Ni7PtGa16S32 (nickel platinum gallium sulfide) (space group Cm, monoclinic) | HSE06 hybrid DFT | computed energy gap: 1.1 eV
In3AsP2 (space group Cc, monoclinic) | G0W0 with spin-orbit coupling | computed energy gap: 1.0 eV
L12 ZrPt3 (space group Pm-3m) | r2SCAN meta-GGA | computed energy gap: 0.0 eV
EuICl (space group Pmmn, orthorhombic) | HSE06 hybrid DFT | computed energy gap: 3.4 eV